Simulation summary

Crystal, Case, Theory, Remark, Adsorption energy with respect to 1/2 Al2Cl6(g) [eV]
AlCl3 adsorbed on OH-terminated amorphous SiO2 (4.1 OH nm⁻²), "coverage 0.69 per nm², intact", RPBE-D3//r2SCAN+rVV10, "the same calculation in r2SCAN+rVV10 missed its lab check; one small patch, and a learned potential made the glass; the surface is metastable, as it has a lower form", -0.96